First-principles data

r²SCAN with HSE06 band edges predicts that V on SiGe(001) has an electron barrier of 0.616 eV and a hole barrier of 0.419 eV.
r²SCAN+rVV10 gives Pm-3m ScRh3(100) on P-43n Ag3PO4(100) (remark: this method failed a lab check: work of separation) a work of separation of 2.90 J/m².